r2SCAN meta-GGA predicts that NaAg2TiF7 [Cm] has a volume of 13.0 Å3/atom.